Computed values

crystal & space group & system & method & average Fermi velocity [×10⁵ m/s] \\
\hline
Ir3Hf5 & P63/mcm, no. 193 & r²SCAN geometry & GGA-PBEsol & 2.52 \\